Compound & System & Method & Remark & Net spin moment (charge state -1) [μB] & Length of the S atom's shortest bond, to Si (charge state -1) [Å] & Intrinsic atomic orbital (IAO) charge of the S atom (charge state -1) [e] \\
\hline
Si dangling bond (backed by two O and one Si) with added S near the interface of SiO2 on Si(110) & distance from interface 1 into the amorphous SiO2: 1.4 Å & DFT-HSE06 & one site in one model; the passivant also bonds to other atoms & 0.00 & 2.071 & -0.49 \\